densified glassy SiO2, one CH4 molecule, at the minimum-energy site of one simulation cell, centre 2.68 Å from the closest atom of the guest-free glass, closest contact H···O = 2.35 Å
functional: PBE0-D3(BJ) on r2SCAN+rVV10 geometries
remark: not checked against measurements; the glass is a bond-switching model
E_sol (vs. free gas, < 0 if bound): 0.07 eV

Cu (Fm-3m), free-standing 1.07 nm thick (100) film, 6 atomic layers
functional: r2SCAN
optimized spacing between layers 1 and 2, counted from the top surface: 1.742 angstrom
optimized spacing between layers 2 and 3, counted from the top surface: 1.808 angstrom
optimized spacing between layers 3 and 4, counted from the top surface: 1.806 angstrom

the reaction TaBr5* + H* → TaBr4* + HBr* on Al-terminated Al3Ta(110)
functional: harmonic transition-state theory on RPBE//rev-vdW-DF2
remark: close to its periodic image, so may depend on the cell's size; probably too high; only an estimate, as no saddle converged
log10 of the forward reaction rate per site in s⁻¹ at unit coverages and 200 °C: 10.0
log10 of the forward reaction rate per site in s⁻¹ at unit coverages and 300 °C: 10.8
log10 of the forward reaction rate per site in s⁻¹ at unit coverages and 400 °C: 11.4
log10 of the reverse rate coefficient in s⁻¹ per surface site at 300 °C, for unit coverages of the reacting species: 10.3

Al in place of one Ti atom 5.1 Å below the Si/Ti-terminated Ti5Si3(0001) surface
functional: BEEF-vdW on rescaled rev-vdW-DF2 geometries
remark: the same calculation in rev-vdW-DF2 missed its lab check on pure metals; run without spin, though it may be magnetic
substitution energy of Al for Ti relative to bulk Al and bulk Ti: 1.25 eV

InP(110) slab, initially bare, with F surface coverage of 4.1 atoms per square nanometre, lateral cell area of 1.47 nm²
functional: HSE06//r2SCAN+rVV10
remark: a rebuilt layer, which a real surface needn't reach; r2SCAN+rVV10 missed its lab check on level shifts
ΔE_vac vs. the unmodified surface (referenced to the potential deep in the slab): 0.08 eV

gaseous WEtF5⁻, doublet, anion of: ethylpentafluorotungsten
functional: ωB97X-D3(BJ)
W–C distance (center to ligand): 2.168 angstrom
shortest center-to-ligand W-F distance: 1.877 angstrom
maximum W–F distance (central atom to ligand): 1.971 angstrom
smallest C–W–F bond angle: 83 °
largest carbon–tungsten–fluorine bond angle: 168 °
smallest fluorine–tungsten–fluorine angle: 85 °

surface reaction MoN(CO)2(ads) → Mo(CO)2(ads) + N(ads) on the Mo/N termination of β-Mo2N(001)
functional: r2SCAN+rVV10//rev-vdW-DF2
remark: this method puts whole depositions too far uphill; the surface itself rearranges
reaction energy with each species adsorbed separately: -0.34 eV

amorphous HfO2 film on amorphous InGaZn4O7, O atom (bonded to 1 Zn at 1.95 Å and 2 Hf at 2.05 to 2.16 Å; 4.1 Å from the defect's centre; at the interface) at an O vacancy with added 2 H (charge +4; 1.2 Å into the amorphous InGaZn4O7 from the interface) in a stack
functional: HSE06 ΔSCF
remark: atoms' shifts narrowly missed their lab check; one small model of the interface; includes a wider rearrangement of the stack; the passivant doesn't stay bonded at the defect
O 1s CLS vs. mean BE inside defect-free a-InGaZn4O7: -0.16 eV

amorphous Al2O3 with 7.2 OH per nm², surface Al atom (bonded to 5 O, and to N of the adsorbate; 1.8 Å below the adsorbate-free surface's top heavy atom) beside intact adsorbed NMe3, coverage 0.90 per nm²
functional: PBEsol ΔSCF on r2SCAN+rVV10 geometries
remark: one small patch, and a learned potential made the glass; the surface is metastable, as it has a lower form
binding energy offset of the aluminum 2p3/2 photoemission peak from the substrate's own peak: 0.55 eV

aqueous Si-N bond scission in Si(NH2)2F-NH2 (a cluster representing silicon nitride) by HF in the presence of H3O⁺, 3 additional explicit water molecules, 1 M preassociated etchant, associative pathway
functional: LC-ωPBE-D3(BJ)/SMD//B3LYP-D4
remark: this method missed its lab check; the change with temperature is unreliable; a lower path may exist; ωB97M-V's Si-N barriers are far below those from measured etch rates
log10 of the per-bond transition state theory rate in s⁻¹ at 80 °C with 1 M preformed etchant complex: 4.1

NH3 on clean MgO(100), intact molecule, surface coverage 0.71 nm^-2
functional: r2SCAN+rVV10
E_def,surf: 0.09 eV
adsorbate distortion energy: 0.00 eV
interaction energy of the deformed adsorbate and surface: -0.76 eV
nonlocal dispersion component of E_ads: -0.11 eV
change in zero-point vibrational energy on adsorption: 0.08 eV
harmonic wavenumber of the highest-frequency adsorbate mode: 3592 cm^-1

amorphous In-Ga-Zn oxide (In:Ga:Zn = 2:1:3), O atom (bonded to 1 In and 3 Zn; 3.14 Å from the defect) at interstitial H (charge -1; as H on metal; nearest metals In at 1.8 Å, In at 2.5 Å, In at 2.9 Å, In at 3.2 Å and Zn at 3.3 Å)
functional: r2SCAN
remark: such values missed their lab check; a learned potential made the glass; usually not the lowest form at this charge
C_Q (e²qQ/h) of ¹⁷O: -2.61 MHz
quadrupolar asymmetry parameter ηQ: 0.53

gas-phase ion-pair formation e⁻ + AlCl2(StBu) → AlCl(StBu)⁺ (rearranged) + Cl⁻ + e⁻
functional: ωB97M-V//ωB97X-D3(BJ)
remark: not checked against measurements
minimum energy thermochemically required for the reaction at 0 K: 7.98 eV

Al(acac)I2* → Al(acac)I* + I* on the Al/Co-terminated CoAl(110) surface, acac: acetylacetonate
functional: r2SCAN+rVV10//rev-vdW-DF2
remark: the same calculation in rev-vdW-DF2 missed its lab check; the barrier may be far too high, as the path may not begin at the reactant's lowest pose; the slab's lower magnetic state isn't used
saddle-point energy with respect to the gaseous reactant: -2.69 eV

low-density a-InGaZnO4 (ρ = 4.75 g/cm³), O atom (bonded to 2 In, 1 Ga and 1 Zn at 1.91 to 2.27 Å), defect-free, melt-quenched sample 4
functional: HSE06 on r2SCAN geometries
remark: such values missed their lab check; a learned potential made the glass
C_Q (e²qQ/h) of ¹⁷O: 2.18 MHz

the reaction AlH(N(CH3)2)* → Al(N(CH3)2)* + H* on Al/Ir-terminated IrAl(110)
functional: RPBE//rev-vdW-DF2
remark: a bond is so stretched that an adsorbate may be little more than its pieces
activation barrier relative to the adsorbed reactant: 0.15 eV

I loss from SiI3OC(CH3)(CHC(CH3)(O))* to form SiI2OC(CH3)(CHC(CH3)(O))* + I* on PtSi(011) (Si-terminated, axis convention b < a < c)
functional: harmonic transition-state theory on RPBE//rev-vdW-DF2
remark: a lower, chelated state may have been missed; the barrier may be too low, as DFT didn't follow the whole path
lg(k_fwd/s⁻¹) at 200 °C: 12.2
lg(k_fwd/s⁻¹) at 300 °C: 12.4
lg(k_fwd/s⁻¹) at 400 °C: 12.4

clean (111) surface of rhodium with adsorbed N,N-dimethyltrimethylsilylamine, intact molecule, surface coverage 1.01 nm^-2
functional: rev-vdW-DF2
remark: the same calculation in r2SCAN+rVV10 missed its lab check
Ead (negative values indicate attraction to the surface): -1.21 eV

2H-MoSe2, substitutional C on the Se site (CSe)
functional: r2SCAN+rVV10
QTAIM charge of the C atom with the defect in the 0 charge state: -0.97 e
QTAIM charge of the C atom with the defect in the -1 charge state: -1.02 e

bare Mo(110), ordered monolayer of the phosphonic acid C6H7O3P (R-PO(OH)2 → RPO3H* + ½ H2, R = phenyl), 3.58 molecules per nm², 1 per cell
functional: rev-vdW-DF2
remark: this kind of calculation missed its lab check; such tilts were far too large
cant angle of the chains from the surface normal: 41 °

c-BP, interstitial Si (Si_i), electrically neutral
functional: r2SCAN + T-matrix
remark: not checked against measurements
phonon-scattering resonance frequency f_res: 4.6 THz

He–Tc pair (neutral atoms, isolated), putative electronic ground state
functional: scalar-relativistic r2SCAN
HOMO eigenvalue at an interatomic distance of 2.2 Å: -3.48 eV
HOMO eigenvalue at an interatomic distance of 2.4 Å: -3.48 eV
HOMO eigenvalue at an interatomic distance of 2.6 Å: -3.50 eV

P substituting for Si at the (211) twin boundary in C11b WSi2, one solute atom per 0.85 nm²
functional: RPBE
remark: not checked against measurements
E_seg at the most stable segregation site, relative to a substitutional site in bulk WSi2 (negative if bound): -0.54 eV

P-doped silica glass (PSG, atomic P/Si = 1/8, Si32P4O74 supercell), reaction Si-O + HBr → Si-Br + H-O of one molecule with one Si-O bond, a single 1.63 Å bond, picked for its low product energy, between the attacked Si (bound to 4 O) and the leaving O (bound to 2 Si, bond angle 137°)
functional: r2SCAN on r2SCAN+rVV10 geometries
remark: not checked against measurements; the glass is a bond-switching model
pre-reaction complex (PRC) formation energy from the free gas molecule and the empty glass host: -0.15 eV